DFT results

Compound & Space group & Theory & Remark & Formation energy per atom [eV per atom] & experimental value \\
\hline
PtSSe3Sn & Pm & r2SCAN+rVV10 & - & -0.48 & - \\
In4GaScAs6 & Pmm2 & vdW-DF & doubtful: it includes the strain energy of another functional's geometry & -0.34 & - \\
A15 SnV3 & Pm-3n & r2SCAN+rVV10 & - & -0.13 & formation enthalpy = -66.9 kJ/mol, or -0.173 eV/atom (cubic, 298 K) \\
GeSi5Sn2 & Imm2 & DFT-r2SCAN & - & 0.14 & - \\
NbWPt6 & P4/mmm & DFT-PBEsol & - & -0.28 & - \\
intermetallic BaCa2Sn4 & Immm & MACE-MPA-0 (machine-learned potential) & - & -0.60 & - \\
ZrHfO4 & R-3m & DFT-r2SCAN & - & -3.80 & - \\
intermetallic VMn2 & I4/mmm & TPSS & doubtful: it includes the strain energy of another functional's geometry & -0.12 & - \\